First-principles data

r²SCAN+rVV10 gives the reaction O-H* + BEt3 → O-BEt2* + C2H6 (first ligand exchange) on hydroxylated α-Al₂O₃(0001) (15.3 bridging OH nm⁻²) (1.37 nm² supercell) a zero-point correction to the adsorption energy before reaction of 0.00 eV.
r²SCAN+rVV10 predicts that the reaction O-Zr(NMe2)3* + H2O → O-Zr(NMe2)2(OH)* + HNMe2 (co-reactant's ligand exchange; following O-H* + Zr(NMe2)4 → O-Zr(NMe2)3* + HNMe2; the grafted Zr is bonded to one O and two OH of the surface) on hydroxylated hexagonal La2O3(0001), with 10.0 OH per nm² (1.20 nm² cell) has a zero-point correction to the adsorption energy before reaction of 0.08 eV and a zero-point correction to the reaction energy (from the separated reactants to the separated products) of 0.08 eV.
r²SCAN+rVV10 predicts that the ligand transfer F* + AlCl(CH3)2 → Cl* + AlF(CH3)2, which hands Cl to a top La atom (originally bonded to 9 F; already with 2 Cl in place of as many F) on LaF3(0001) (1.33 nm² cell) has a zero-point correction to the adsorption energy before reaction of 0.06 eV and a zero-point correction to the reaction energy (from the separated reactants to the separated products) of 0.01 eV.
r²SCAN+rVV10 predicts that the reaction Si2Cl6(g) → SiCl3* + SiCl3* (dissociative adsorption; SiCl3 goes to the Ge rest atom and SiCl3 to the Ge adatom) at an adatom and the nearest rest atom (bare Ge and bare Ge) on unpassivated Ge(111)-2×2 surface with germanium adatoms (1.66 nm² surface cell) has a zero-point correction to the adsorption energy before reaction of 0.01 eV and a zero-point correction to the reaction energy (from the separated reactants to the product) of 0.03 eV.